First-principles data

Compound	Space group	Case	Theory	Remark	Result
tetratantalum hafnium pentacarbide	#166	-	DFT-LDA	-	DOS within ~0.2 eV of E$_{F}$ 0.272 states/eV per atom
Heusler MnNi2Ge	Fm-3m	-	DFT-LDA	-	DOS within ~0.2 eV of E$_{F}$ 0.638 states/eV per atom; average Fermi velocity 4.144 10⁵ m/s; DOS spin polarization near E$_{F}$ -25.48 %; maximum spin magnetic moment on a single atom 3.498 Bohr magnetons
RbNb$_{2}$O$_{5}$	#65	-2.25% biaxial strain in the (001) plane	SCAN	-	DOS within ~0.2 eV of E$_{F}$ 0.186 states/eV per atom
SnSi$_{3}$C$_{2}$Ge$_{2}$	#38	at 6 GPa	DFT-LDA	-	DOS within ~0.2 eV of E$_{F}$ 0.206 states/eV per atom
HfTaSi2	R-3m	-	GGA-PBE	-	DOS within ~0.2 eV of E$_{F}$ 0.542 states/eV per atom; average Fermi velocity 4.713 10⁵ m/s
zirconium tribromide	#193	+2.4% biaxial strain in the (11-20) plane, other dimensions held	r²SCAN+D3(BJ)	doubtful	DOS within ~0.2 eV of E$_{F}$ 0.312 states/eV per atom
InScAsI	P-6m2	-	GGA-PBE	doubtful	DOS within ~0.2 eV of E$_{F}$ 0.396 states/eV per atom
HfNbC$_{2}$	#166	-	GGA-PBE	-	DOS within ~0.2 eV of E$_{F}$ 0.321 states/eV per atom; average Fermi velocity 6.299 10⁵ m/s
SnGe	F-43m	-	DFT-LDA	doubtful	DOS within ~0.2 eV of E$_{F}$ 0.036 states/eV per atom
Zr$_{2}$TaNb$_{2}$N$_{5}$	#160	-2.25% biaxial strain in the (0001) plane, other dimensions held	GGA-PBEsol	-	DOS within ~0.2 eV of E$_{F}$ 0.396 states/eV per atom; ΔE vs. the undeformed cell 25.78 meV atom⁻¹; average in-plane stress (σ$_{xx}$ + σ$_{yy}$)/2 (tensile > 0) -17.05 GPa
PdNi	#166	-2% biaxial strain in the (0001) plane	DFT-LDA	-	DOS within ~0.2 eV of E$_{F}$ 1.640 states/eV per atom; average Fermi velocity 2.977 10⁵ m/s; DOS spin polarization near E$_{F}$ -67.44 %; maximum spin magnetic moment on a single atom 0.723 Bohr magnetons; ΔE vs. the undeformed cell 13.64 meV atom⁻¹; average in-plane stress (σ$_{xx}$ + σ$_{yy}$)/2 (tensile > 0) -9.091 GPa
ZrTi2Mo2N5	C2/m	-3% biaxial strain in the (001) plane	GGA-PBE	-	DOS within ~0.2 eV of E$_{F}$ 0.441 states/eV per atom; ΔE vs. the undeformed cell 37.06 meV atom⁻¹; average in-plane stress (σ$_{xx}$ + σ$_{yy}$)/2 (tensile > 0) -19.83 GPa
Sn$_{2}$BiNbO$_{6}$	#123	-	r²SCAN	-	DOS within ~0.2 eV of E$_{F}$ 0.245 states/eV per atom
Hf2Zr2TiN5	Immm	-3% biaxial strain in the (010) plane, other dimensions held	r²SCAN	-	DOS within ~0.2 eV of E$_{F}$ 0.302 states/eV per atom; ΔE vs. the undeformed cell 49.30 meV atom⁻¹; average in-plane stress (σ$_{xx}$ + σ$_{yy}$)/2 (tensile > 0) -24.97 GPa
PtPd2NiSi4	Pm	-	GGA-PBE	-	DOS within ~0.2 eV of E$_{F}$ 0.277 states/eV per atom
NbAgSi$_{2}$	#129	-	GGA-PBEsol	-	DOS within ~0.2 eV of E$_{F}$ 0.221 states/eV per atom